r2SCAN with HSE06's shift gives non-crystalline Ge$_{0.44}$Te$_{0.24}$Se$_{0.18}$Sb$_{0.14}$ (remark: a learned potential made the glass) an optical constant n at 1550 nm of 4.776. r2SCAN with HSE06's shift gives non-crystalline Ge$_{0.4}$Se$_{0.38}$As$_{0.22}$ (remark: a learned potential made the glass) an optical constant n at 1550 nm of 3.912.